When Cs2MgF4 (space group I4/mmm, no. 139) is calculated with DFT (r2SCAN), the net magnetization is 0.00 μB/atom. When ZrNb(PO4)3 (space group R3c, no. 161) is calculated with hybrid DFT (HSE06), the computed E_g (direct) is 4.74 eV, the computed band gap with SOC is 4.73 eV, the mass per unit volume is 3.10 g/cm^3 and the energy relative to the most stable decomposition products is -4 meV per atom.